DFT results

EuBiO3 (space group P4/nmm, #129) by r²SCAN+rVV10 => theoretical density 8.51 g/cm^3, signed distance to the hull of all other phases (positive above) 38 meV/atom, cohesive energy of the solid 4.96 eV atom⁻¹, density of states at the Fermi energy 0.10 per eV per atom
SrCuSi2O6 (space group P-1) by DFT-r2SCAN => theoretical density 3.74 g/cm^3, signed distance to the hull of all other phases (positive above) 52 meV/atom, cohesive energy of the solid 5.85 eV atom⁻¹
Hf9Pd10 (space group P4/mmm, #123) by DFT-r2SCAN => theoretical density 12.40 g/cm^3, cohesive energy of the solid 5.66 eV atom⁻¹, density of states at the Fermi energy 0.58 per eV per atom
BaCdTe2 (space group Pnma, #62), spin polarization neglected by r²SCAN+rVV10 => theoretical density 5.80 g/cm^3, cohesive energy of the solid 3.42 eV atom⁻¹